Computed values

fluorite-type cobalt disilicide in No. 225, uniaxial [111] strain of +2.4%, laterally clamped by DFT (LDA) → lowest zone-center optical phonon frequency (negative if imaginary) 318.4 cm⁻¹